DFT results

At the DFT-r2SCAN level, a neutral vacant Te site (site 2 of 2) in tetragonal BiIn₄Te₃ (I4/mmm, #139) (32-atom cell) shows a DOS near E_F (about ±0.4 eV) of 0.355 states/eV per atom.

According to HSE12, tetragonal MgRa₂F₆ (I4/mmm, #139) has a computed direct gap E_g,dir of 9.155 eV.

At the r2SCAN+SOC level, a neutral vacant Pd site in cubic PdMoHf₂ (Fm-3m, #225) (32-atom cell, from the pure elements) (remark: doubtful: it includes the strain energy of another functional's geometry) shows an E_form of 3.39 eV.

According to r2SCAN+D4, a Hg substitutional on B (site 4 of 4) in monoclinic B₃Si (C2/m, #12) (1 in 48) has a substitutional energy of 6.22 eV.

At the DFT (LDA) level, Ga4Al2As3P3 (C2) shows an E_form of -0.41 eV/atom.

At the DFT-HSE06 level, a Ti substitutional on Zr in hexagonal Zr₂HfB₆ (P6/mmm, #191) (1 in 12) shows a DOS near E_F (about ±0.4 eV) of 0.084 states/eV per atom.

According to DFT-HSE06, the (110) facet of tetragonal CrGeO₄ (I4₁md, #109) (8.8 Å film) (remark: doubtful) has a CBM depth below vacuum of 7.97 eV.

At the r2SCAN+rVV10 level, the (001) facet of monoclinic Pd₂Pt₃Fe₄ (C2/m, #12) (7.7 Å film) shows a surface energy of 2.42 J/m².

At the DFT-r2SCAN level, the (10-10) facet of hexagonal Sn₂RhLa₆ (P-62m, #189) (7.3 Å film) shows an electron work function of 2.56 eV.

At the DFT-HSE06 level, trigonal Cd₃MgSeTe₃ (P3m1, #156) shows an atomic volume of 33.3 Å^3/atom.

At the DFT-r2SCAN level, a N substitutional on O (site 1 of 3) in monoclinic CrYO₄F (C2/m, #12) (1 in 16) shows a net spin magnetic moment per cell of 1 μ_B and a maximum local spin moment of 0.590 μ_B.

At the DFT-PBEsol level, hexagonal Sr₃Na₃AsSb₂ (P-62m, #189) shows a computed band gap of 0.98 eV.